Computed values

m-ZrO2, La at the Zr position, charge 0, spin 1/2, about C1 symmetry, nucleus: Zr with 7 O at 2.01 to 2.34 Å, 2.12 Å from the atom with the most spin by PBEsol on HSE06 geometries (remark: a lower, rearranged state exists) → ⁹¹Zr quadrupole coupling constant CQ -43.6 MHz, ∫(ρ↑ − ρ↓) dV over the atom's Voronoi cell -0.010 electrons